Simulation summary

MACE-MPA-0 (machine-learned potential) run on Ti2Sb in P6_3/mmc finished: volume = 18.0 Å³ per atom